Calculated properties

Crystal; Case; Method; Bader net atomic charge on the reacting O atom, transition state [e]; Bader net atomic charge on the reacting H atom, transition state [e]; Bader net atomic charge on the reacting Hf atom, transition state [e]; Bader net atomic charge on the reacting N atom, transition state [e]
α-cristobalite SiO2(101) with 4.9 single silanols per nm²; "reaction La-O-H* + Hf(NMe2)4 → La-O-Hf(NMe2)3* + HNMe2 (next cycle's ligand exchange; following O-H* + LaCp3 → O-La(C5H5)2* + CpH and then O-La(C5H5)2* + H2O → O-La(C5H5)(OH)* + CpH and then O-La(C5H5)(OH)* + H2O → O-La(OH)2* + CpH; the grafted La is bonded to two O and two OH of the surface), 1.63 nm² cell"; r2SCAN+rVV10; -1.31; 0.56; 2.48; -1.24